First-principles data

TiTa2NbO8 (Immm, #71), +3% uniaxial deformation along [100] by r2SCAN => D(E) averaged from about 0.4 eV below to about 0.4 eV above EF 0.595 states/eV per atom, strain energy Es 6.126 meV atom⁻¹, uniaxial stress σ (positive in tension) 5.585 GPa
2H-silver, hexagonal close-packed starting structure by revPBE => D(E) averaged from about 0.2 eV below to about 0.2 eV above EF 0.287 states/eV per atom, avg. Fermi velocity vF 13.46 10⁵ m/s, energy relative to the face-centred cubic (fcc) structure 4.16 meV atom⁻¹
ZnFeNiO4 (Imma) by PBEsol => D(E) averaged from about 0.4 eV below to about 0.4 eV above EF 0.497 states/eV per atom, largest on-site spin moment 1.384 μB
delafossite silver cobalt oxide (R-3m, #166) by PBEsol => volume 10.5 Å^3/atom